1. L1₀-ordered AgAu, +2% uniaxial strain along [100], other dimensions held: PET-OMat-S (machine-learned potential) strain energy 2.959 meV atom⁻¹, uniaxial stress (tension positive) 2.591 GPa
2. Mg6LuSc in P-6m2, +3.6% shear strain between [11-20] and [0001]: PET-OMAD-S (machine-learned potential) strain energy 1.958 meV atom⁻¹, stress in shear 0.767 GPa
3. 3C-SiC in F-43m, +1% uniaxial strain along [001]: PBEsol strain energy 1.048 meV atom⁻¹, uniaxial stress (tension positive) 3.209 GPa
4. ordered ZnSn0.25Ge0.25Si0.5N2 in P1, -3% biaxial strain in the (001) plane, other dimensions held: PET-OMat-S (machine-learned potential) strain energy 27.53 meV atom⁻¹, average in-plane stress (σ_xx + σ_yy)/2 (tensile > 0) -13.37 GPa
5. aluminum hydride (AlH3) in Pnnm, +1% uniaxial strain along [100]: PBEsol strain energy 0.172 meV atom⁻¹, uniaxial stress (tension positive) 0.721 GPa
6. C14 ZrOs2, +2.4% biaxial strain in the (0001) plane: r2SCAN (remark: doubtful) strain energy 25.08 meV atom⁻¹
7. zirconium tetrachloride (ZrCl4) in P2/c, -4.5% uniaxial strain along [010], other dimensions held: PBE+D3(BJ) strain energy 4.716 meV atom⁻¹, uniaxial stress (tension positive) -1.154 GPa
8. carbon (C) in Fd-3m, +1% biaxial strain in the (110) plane: PBEsol+D3(BJ) strain energy 3.900 meV atom⁻¹, average in-plane stress (σ_xx + σ_yy)/2 (tensile > 0) 12.25 GPa
9. ScAlN2 in P3m1, -0.75% uniaxial strain along [0001]: PBEsol strain energy 0.173 meV atom⁻¹, uniaxial stress (tension positive) -0.569 GPa
10. In2Ga3AlAs6 in Cm, +1.5% biaxial strain in the (001) plane, other dimensions held: MACE-MPA-0 (machine-learned potential) strain energy 4.578 meV atom⁻¹, average in-plane stress (σ_xx + σ_yy)/2 (tensile > 0) 1.835 GPa
11. ordered CdS0.5Te0.5 in P3m1, +3% biaxial strain in the (0001) plane: PBEsol strain energy 12.19 meV atom⁻¹, average in-plane stress (σ_xx + σ_yy)/2 (tensile > 0) 2.172 GPa
12. TiTa3Co8 in P-4m2, -3% biaxial strain in the (001) plane, other dimensions held: EAM (force field) strain energy 31.91 meV atom⁻¹, average in-plane stress (σ_xx + σ_yy)/2 (tensile > 0) -13.90 GPa